DFT results

SevenNet-l3i5 (machine-learned potential) predicts that AlIn2GaTe3Se (space group Immm) has a ΘD (elastic) of 196.2 K.
GGA-PBE gives face-centered cubic Pd a lattice parameter a of 3.941 angstrom, a crystallographic density Dx of 11.55 g/cm^3, a mean NN distance of 2.787 angstrom and a min. internuclear distance of 2.787 angstrom. As measured, Pd (Fm-3m) has a = 3.891 Å (fcc) and a density of 12.02 g/cm³ (cubic, 293 K).
GGA-PBE gives neutral V_Hf in HfZrC2 (space group P4/mmm) (32-atom cell) a density of states N(E) averaged over approximately EF ± 0.4 eV of 0.258 states/eV per atom.
GGA-PBE predicts that the (001) surface of rock-salt HfC (space group Fm-3m) (18.4 Å film) has a work function of 4.04 eV. Experiment gives HfC (Fm-3m) a work function of 3.47 eV (298 K).
revTPSS gives Hf2Ti4SiGeO16 (space group I222) (remark: doubtful) an orientationally averaged effective hole mass (harmonic average) of 2.001 m_e.
SevenNet-0 (machine-learned potential) gives Pt8GeSi3 (space group C2/m) (remark: doubtful) a GH of 24.61 GPa, an E_VRH of 70.73 GPa and a Poisson's ratio (Voigt–Reuss–Hill average) of 0.437.
mBJ predicts that MgGeO3 (space group Cm) has an orientationally averaged effective hole mass (harmonic average) of 5.896 m_e.
Stillinger-Weber (force field) predicts that Cd2Zn4S3TeSe2 (space group Cm) has a bulk elastic modulus of 73 GPa.
LDA predicts that the (010) surface of TiIrSi (space group Pnma) (5.8 Å film) (remark: doubtful: it includes the strain energy of another functional's geometry) has a surface energy γ of 3.04 J m⁻².
GGA-PBEsol gives Ti3Cr2N5(1 0 0) (space group C2/m) (16.7 Å film) a surface energy γ of 2.51 J m⁻².
MACE-MPA-0 (machine-learned potential) predicts that neutral V_Co (13-fold site) in Fe2Co2PtNi (space group P4mm) (24-atom cell, from the pure elements) has an E_f of 1.17 eV.
PET-OMat-S+D3(BJ) (machine-learned potential) predicts that a sheet of Sb2Te2Se has a ΔEf of -0.04 eV/atom.
r2SCAN+D4+SOC gives C substituting for P (site 2 of 2) in Ga5P2As3 (space group R3m) (1 in 8) (remark: doubtful: it includes the strain energy of another functional's geometry) an energy of substitution of 3.00 eV.
HSE predicts that a two-dimensional structure of Sn2ScBiSb2Te8 (remark: doubtful) has an ionization potential (IP) of 5.33 eV.
GGA-PBE gives Hf2TiN3 (space group P2/m) a density of states N(E) averaged over approximately EF ± 0.4 eV of 0.376 states/eV per atom.
MACE-MPA-0 (machine-learned potential) predicts that Na3AgO2 (space group R-3c) has an elastic stiffness constant C11 of 53.22 GPa, an elastic stiffness constant C12 of 23.07 GPa, an elastic stiffness constant C13 of 26.24 GPa, an elastic stiffness constant C33 of 133.1 GPa, an elastic stiffness constant C44 of 5.97 GPa and a Γ-point frequency of the computational cell's topmost phonon branch of 549.5 cm-1.
MS2 gives rutile SnO2 (space group P42/mnm) (remark: doubtful: it includes the strain energy of another functional's geometry) a ΔEf of -1.93 eV/atom. Experiment gives it a formation enthalpy of -138.8 kcal/mol, or -2.006 eV/atom (rutile).
GGA-PBEsol gives InAlP2(11-20) (space group P3m1) (14.0 Å film) an ionization potential (IP) of 5.34 eV.
GGA-PBE gives SiO2(0 1 0) (space group Cc) (8.8 Å film) an electron affinity (EA) of 4.92 eV. As measured, SiO2 (phase not stated) has an electron affinity of 0.9 eV.
LAK gives SrHfZn2Cd2Sb4 (space group P2/m) a density of states N(E) averaged over approximately EF ± 0.4 eV of 0.315 states/eV per atom.
r²SCAN gives a neutral Al vacancy in YSc2AlN4 (space group P2/m) (32-atom cell) a calculated largest energy gap near the Fermi level of 0.981 eV and a calculated energy of the lowest unoccupied state relative to the highest occupied state of 0.000 eV.
PW91 predicts that CoCuAl2(1 1 0) (space group P4/mmm) (6.0 Å film) has a density of states N(E) averaged over approximately EF ± 0.2 eV of 0.560 states/eV per atom, a near-EF spin polarization of -8.36 % and a largest on-site spin moment of 0.228 Bohr magnetons.
GGA-PBEsol predicts that CrWMo2O12 (space group P1) has a calculated band-gap energy of 1.20 eV.
GGA-PBE predicts that Ga_Be in β-quartz-type BeF2 (1 in 9) (remark: doubtful: it includes the strain energy of another functional's geometry) has an energy of substitution of 4.61 eV.